Simulation summary

Within MACE-MPA-0 (machine-learned potential), V_Zr⁰ (17-fold site) in Pb₃Zr₅P (space group P6₃/mcm, #193) (36-atom supercell, referenced to the pure elements) is found to have a formation energy of 2.31 eV.
Within DFT (r2SCAN), V_P⁰ (site 1 of 2) in In₇P₂Sb₅ (space group P1, #1) (28-atom supercell, referenced to the pure elements) is found to have a formation energy of 2.48 eV.
Zn_Zr⁰ in Bi₂ZnZr₃Hf₃ (space group P31m, #157) (27-atom supercell, referenced to the pure elements) was studied in r2SCAN+SOC (remark: doubtful: it includes the strain energy of another functional's geometry), where its formation energy equals 1.98 eV.
Within MS-B86bl, Hᵢ⁰ in Co₈V (space group I4/mmm, #139) (27-atom cell, V-rich growth conditions) (remark: doubtful: it includes the strain energy of another functional's geometry) is found to have a formation energy of 0.39 eV.
A neutral S vacancy (3-fold site) in Tl2Cu2ZrS4 (space group C2/m) (27-atom cell, from the pure elements) was studied in vdW-DF3-opt1 (remark: doubtful: it includes the strain energy of another functional's geometry), where its formation energy equals 3.32 eV.
Within DFT (LDA), a neutral Ca vacancy in Ca2Zn2In (space group P4/mbm) (30-atom cell, from the pure elements) (remark: doubtful: it includes the strain energy of another functional's geometry) is found to have a formation energy of 2.41 eV.
V_In⁰ (site 3 of 4) in In₇As₅Sb₂ (space group Immm, #71) (28-atom supercell, referenced to the pure elements) was studied in hybrid DFT (HSE06) (remark: doubtful: it includes the strain energy of another functional's geometry), where its formation energy equals 1.78 eV.
Within r2SCAN+D3(BJ), a neutral O vacancy (4-fold site) in K4RuN6O12 (space group R-3) (46-atom cell, from the pure elements) is found to have a formation energy of 2.49 eV.
V_Fe⁰ in InFeMn₂N (space group P4/mmm, #123) (30-atom supercell, referenced to the pure elements) was studied in hybrid DFT (HSE06) (remark: doubtful: it includes the strain energy of another functional's geometry), where its formation energy equals 0.04 eV.
Within rVV10, a neutral Cl interstitial in SnClBr (space group Pnma) (24-atom cell, from the pure elements) is found to have a formation energy of 0.60 eV.
Within r2SCAN+D3(BJ)-ATM, As_Sb⁰ in Ga₄PAs₂Sb (space group P4̄2m, #111) (32-atom supercell, referenced to the pure elements) (remark: doubtful: it includes the strain energy of another functional's geometry) is found to have a formation energy of -0.65 eV.
Within DFT (r2SCAN), V_Zr⁰ (site 1 of 2) in GaZr₂N (space group R3m, #160) (28-atom supercell, referenced to the pure elements) is found to have a formation energy of 3.49 eV.
V_Sc⁰ (13-fold site) in ZnSc₂Y (space group P4mm, #99) (32-atom supercell, referenced to the pure elements) was studied in hybrid DFT (HSE06) (remark: doubtful: it includes the strain energy of another functional's geometry), where its formation energy equals 1.95 eV.
W_Al⁰ (next to 6 Al and 6 Ti) in Al₂WTi₃C₂ (space group P3m1, #156) (32-atom supercell, referenced to the pure elements) was studied in DFT-PBEsol, where its formation energy equals 2.22 eV.
V_Pd⁰ in Zn₂Au₂Pd (space group R3̄m, #166) (35-atom supercell, referenced to the pure elements) was studied in r2SCAN+SOC (remark: doubtful: it includes the strain energy of another functional's geometry), where its formation energy equals 1.12 eV.
V_O⁰ (next to 2 Ge and 1 Ti) in TiGeO₄ (space group Pmc2₁, #26) (24-atom supercell, referenced to the pure elements) was studied in r2SCAN+rVV10 (remark: doubtful: it includes the strain energy of another functional's geometry), where its formation energy equals 3.86 eV.
Within hybrid DFT (HSE06), a neutral Hf vacancy (site 1 of 3) in Hf3VC2As2 (space group P3m1) (32-atom cell, from the pure elements) (remark: doubtful: it includes the strain energy of another functional's geometry) is found to have a formation energy of 5.50 eV.
Al_Cu⁰ (site 2 of 3) in Al₂Cu₂NbTa (space group Amm2, #38) (36-atom supercell, referenced to the pure elements) was studied in PET-OMAD-S (machine-learned potential), where its formation energy equals 0.09 eV.
Zn_In⁰ in InZnTi₄N₂ (space group P6̄m2, #187) (32-atom supercell, referenced to the pure elements) was studied in DFT (r2SCAN), where its formation energy equals 0.06 eV.
Within HSE06+D3(BJ), V_Se⁰ (site 3 of 8) in In₆SSe₈ (space group Cm, #8) (45-atom supercell, referenced to the pure elements) (remark: doubtful: it includes the strain energy of another functional's geometry) is found to have a formation energy of 1.72 eV.
V_Ta⁰ (site 2 of 2) in WTa₂Se₂Te₄ (space group P3m1, #156) (36-atom supercell, referenced to the pure elements) was studied in DFT (r2SCAN) (remark: doubtful: it includes the strain energy of another functional's geometry), where its formation energy equals 1.75 eV.
Within r2SCAN+rVV10, a neutral Se-on-Ga antisite in Ga2Se3 (space group I41md) (40-atom cell, Ga-rich) is found to have a formation energy of 4.45 eV.
Within r2SCAN+rVV10, Cᵢ⁰ in CuNi₄Co₃ (space group P2/m, #10) (32-atom supercell, referenced to the pure elements) (remark: doubtful: it includes the strain energy of another functional's geometry) is found to have a formation energy of 1.09 eV.
Zn_Sc⁰ (next to 3 Sc, 1 Y and 12 Zn) in Zn₈Sc₃Y (space group P3m1, #156) (36-atom supercell, referenced to the pure elements) was studied in PET-OMat-S (machine-learned potential), where its formation energy equals 0.56 eV.